First-principles data

Within OFR2, a CuH₂Ti₂(100) slab [I4/mmm, no. 139] (9.3 Å film) is found to have a mean density of states in a window of roughly ±0.2 eV centred on E_F of 0.647 states/eV per atom. LaO₃Yb perovskite was studied in DFT (r2SCAN) (remark: doubtful), where its formation energy from the elements equals -3.46 eV per atom.